Calculated properties

rock-salt NbC (Fm-3m), (100) surface; RPBE; non-dissociative H2O adsorption energy with the RPBE functional: -0.24 eV
Ni13Pt11 (P-3m1), (0001)-oriented surface; RPBE; non-dissociative H2O adsorption energy with the RPBE functional: -0.16 eV
Ni2Pt9CuZn3Al (Pmmm), (101)-oriented surface; RPBE; non-dissociative H2O adsorption energy with the RPBE functional: -0.26 eV